First-principles data

crystal, symmetry, functional, result
Ba7Bi4O, No. 12, r²SCAN+rVV10, single-crystal elastic constant C11 40.1 GPa; single-crystal elastic constant C12 14.5 GPa; single-crystal elastic constant C13 13.0 GPa; single-crystal elastic constant C22 39.6 GPa; single-crystal elastic constant C23 22.8 GPa; single-crystal elastic constant C33 35.1 GPa
FeIrPt6, I4/mmm, DFT (r2SCAN), single-crystal elastic constant C11 381 GPa; single-crystal elastic constant C12 231 GPa; single-crystal elastic constant C13 206 GPa; single-crystal elastic constant C33 379 GPa; single-crystal elastic constant C44 113 GPa; single-crystal elastic constant C66 155 GPa
Ni5PdPt4, No. 123, DFT (r2SCAN), Ni–Pt nearest-neighbor distance 2.60 Å; Ni–Pd nearest-neighbor distance 2.61 Å
Nb4MoRh5, No. 47, DFT (r2SCAN), interband imaginary permittivity ε″ at 3 eV 20; interband imaginary permittivity ε″ at 5 eV 14